DFT results

Si3Ge (P-4m2) with In on 3.12% of the Ge sites (3.8×10²⁰ cm⁻³) (ordered alloy, periodic array of neutral dopants, at the undoped r2SCAN lattice, no spin-orbit coupling) was studied in HSE06 on r2SCAN geometries (remark: this method missed its lab check), where its m*h,opt equals 0.353 mₑ and its bare plasma energy equals 1.21 eV.
cadmium-doped InAlP2 (P-4m2) containing 6.8×10²⁰ cm⁻³ of substitutional Cd_Al (6.25% of that sublattice) (chemically ordered alloy, periodic neutral impurities, r2SCAN lattice of the undoped host, spin-orbit coupling neglected) was studied in r²SCAN (remark: the same calculation in HSE06 missed its lab check), where its m*h,opt equals 0.714 mₑ and its bare plasma energy equals 1.15 eV.
Within TASK on r2SCAN geometries, GaAlAs2 (P-4m2) with Si on 6.25% of the As sites (1.4×10²¹ cm⁻³) (ordered alloy, periodic array of neutral dopants, at the undoped r2SCAN lattice, no spin-orbit coupling) (remark: the same calculation in HSE06 missed its lab check) is found to have a m*h,opt of 0.494 mₑ and a bare plasma energy of 1.95 eV.
N-doped 2H-MoS2 (P63/mmc) with 2.08% of S sites substituted (7.7×10²⁰ cm⁻³) (bulk layered structure, periodically repeated neutral impurities, r2SCAN+rVV10 lattice of the pure host, spin-orbit coupling not included) was studied in r2SCAN on r2SCAN+rVV10 geometries (remark: the same calculation in HSE06 missed its lab check; the mass is rough, as the band is strongly mixed), where its m*h,opt equals 0.999 mₑ and its bare plasma energy equals 1.03 eV.
Sb-doped 2H-MoSe2 (P63/mmc) with 1% of Se sites substituted (3.2×10²⁰ cm⁻³) (bulk layered structure, periodically repeated neutral impurities, r2SCAN+rVV10 lattice of the pure host, spin-orbit coupling not included) was studied in r2SCAN on r2SCAN+rVV10 geometries (remark: the same calculation in HSE06 missed its lab check), where its m*h,opt equals 1.06 mₑ and its bare plasma energy equals 0.649 eV.
Si3Ge (P-4m2) with Tl on 1.04% of the Si sites (3.8×10²⁰ cm⁻³) (ordered alloy, periodic array of neutral dopants, site beside 2 Si and 2 Ge, at the undoped r2SCAN lattice, site symmetry mm2, no spin-orbit coupling) was studied in r²SCAN (remark: the same calculation in HSE06 missed its lab check; another form is close in energy, and other methods may prefer it; the mass is rough, as the band is strongly mixed), where its m*h,opt equals 0.364 mₑ and its bare plasma energy equals 1.20 eV.
indium-doped Si3Ge (P-4m2) containing 1.9×10²⁰ cm⁻³ of substitutional In_Si (0.521% of that sublattice) (chemically ordered alloy, supercell of neutral dopants, mm2 dopant site with 2 Si and 2 Ge nearest neighbors, lattice constants from undoped r2SCAN, SOC not included) was studied in TASK on r2SCAN geometries (remark: the same calculation in HSE06 missed its lab check; another form is close in energy, and other methods may prefer it; the mass is rough, as the band is strongly mixed), where its m*h,opt equals 0.311 mₑ and its bare plasma energy equals 0.915 eV.
Within r²SCAN, Si3Ge (P-4m2) with Tl on 6.25% of the Ge sites (7.5×10²⁰ cm⁻³) (ordered alloy, periodic array of neutral dopants, at the undoped r2SCAN lattice, no spin-orbit coupling) (remark: the same calculation in HSE06 missed its lab check) is found to have a m*h,opt of 0.353 mₑ and a bare plasma energy of 1.72 eV.